compound, space group, system, method, remark, local spin population from Voronoi analysis [electrons]
ZrHfO₄, Pc, "Rh incorporated on the Hf sublattice (Rh_Hf), polar orthorhombic phase, Hf and Zr in alternate (001) planes, charge 0, spin 1/2, about C1 symmetry, nucleus: Zr with 7 O at 2.08 to 2.30 Å, 3.65 Å from the atom with the most spin", PBEsol on HSE06 geometries, -, 0.004
o-HfO₂, Pca2₁, "Al–Y defect pair (Al_Hf–Y_Hf), charge -1, spin 1/2, about C1 symmetry, nucleus: O with 2 Hf at 2.05 to 2.09 Å and 1 Y at 2.13 Å, 2.93 Å from the atom with the most spin", r²SCAN on HSE06 geometries, this charge is never the stable one; the electron may be partly the host's own, 0.023